Simulation summary

Q: What does DFT-r2SCAN give for Hf2ZnGe2 (space group C2/m)?
A: The density of electronic states at εF is 0.21 per eV per atom.